Simulation summary

r2SCAN + Landauer transport gives N at the Σ9 (114)[1-10] symmetric tilt grain boundary in fcc Rh (interstitial, 0.82 solute atoms per nm²) (remark: this method missed its lab check on pure metals' clean boundaries; may not be converged) a solute-induced increase in specific grain boundary resistance of 0.050 fΩ m², a RA of 0.460 fΩ m², a mean electron reflection probability of 52.2 % and a Landauer–Büttiker conductance per unit area of 1.135 ×10¹⁵ S/m².

LAK + Landauer transport predicts that H at the Σ3(111)[1-10] coherent twin boundary in fcc Al (interstitial solute, areal density 7.24 nm⁻²) (remark: the same calculation in r2SCAN missed its lab check on pure metals' clean boundaries; the solute hardly binds there; the solute's site lies off the boundary plane; may not be converged) has a solute-induced increase in specific grain boundary resistance of 0.195 fΩ m², a RA of 0.330 fΩ m², a mean electron reflection probability of 31.2 % and a Landauer–Büttiker conductance per unit area of 0.9446 ×10¹⁵ S/m².

PBEsol + Landauer transport gives substitutional Ta on Sc sites at the Σ5 (310)[001] STGB in L1₂ Al$_{3}$Sc (GB solute coverage = 1.89 atoms nm⁻²) (remark: the same calculation in r2SCAN missed its lab check on pure metals' clean boundaries; may not be converged) a solute-induced increase in specific grain boundary resistance of 0.040 fΩ m², a RA of 1.80 fΩ m², a mean electron reflection probability of 51.1 % and a Landauer–Büttiker conductance per unit area of 0.2844 ×10¹⁵ S/m².

PBEsol + SOC + Landauer transport gives Si at the Σ7 (321)[-111] symmetric tilt grain boundary in bcc W (substituting for W, 2.66 solute atoms per nm²) (remark: the same calculation in r2SCAN missed its lab check on pure metals' clean boundaries; may not be converged) a solute-induced increase in specific grain boundary resistance of 0.44 fΩ m², a RA of 1.72 fΩ m², a mean electron reflection probability of 57.2 % and a Landauer–Büttiker conductance per unit area of 0.3319 ×10¹⁵ S/m².

r2SCAN + Landauer transport predicts that the Σ3 (111) symmetric tilt grain boundary about the [1-10] axis in CsCl-type NiAl, with W substituting for Ni (GB solute coverage = 7.04 atoms nm⁻²) (remark: this method missed its lab check on pure metals' clean boundaries; may not be converged) has a solute-induced increase in specific grain boundary resistance of -0.077 fΩ m², a RA of 0.623 fΩ m², a mean electron reflection probability of 40.2 % and a Landauer–Büttiker conductance per unit area of 0.6453 ×10¹⁵ S/m².

LDA + Landauer transport predicts that Mn at the Σ11 (332)[1-10] symmetric tilt grain boundary in bcc Mo (substituting for Mo, 1.07 solute atoms per nm²) (remark: the same calculation in r2SCAN missed its lab check on pure metals' clean boundaries; what a magnetic solute adds depends strongly on the functional; the functionals differ on the solute's moment; may not be converged; its magnetic state is unsure) has a solute-induced increase in specific grain boundary resistance of -0.027 fΩ m², a RA of 0.842 fΩ m², a mean electron reflection probability of 51.5 % and a Landauer–Büttiker conductance per unit area of 0.6123 ×10¹⁵ S/m².

PBEsol + Landauer transport gives the Mn_Ni substitutional defect at the (111) twin boundary of MnP-type NiSi (GB solute coverage = 2.63 atoms nm⁻²) (remark: the same calculation in r2SCAN missed its lab check on pure metals' clean boundaries; what a magnetic solute adds depends strongly on the functional; may not be converged) a solute-induced increase in specific grain boundary resistance of 0.28 fΩ m², a RA of 1.75 fΩ m², a mean electron reflection probability of 52.1 % and a Landauer–Büttiker conductance per unit area of 0.2975 ×10¹⁵ S/m².